formula	symmetry	theory	mean atomic volume [Å3/atom]
rhombohedral AlZn$_2$YSe$_5$	R3m, #160	optB86b-vdW	24.8
orthorhombic MoSc$_2$N$_4$	Pnma, #62	DFT-r2SCAN	13.0
Sc2V3Sb4	Cm	r²SCAN+rVV10	21.9
orthorhombic Nb$_2$RhO$_7$	Pnna, #52	r²SCAN+rVV10	11.4
orthorhombic CdTh$_3$As$_2$	Cmcm, #63	r²SCAN+rVV10	27.7
rhombohedral Hf$_2$PNSe	R3m, #160	r²SCAN+rVV10	17.9
orthorhombic SnHgAs$_2$	Pmma, #51	DFT-r2SCAN	28.8
VCr3Ru4Pt3Be3	P4mm	DFT-r2SCAN	12.6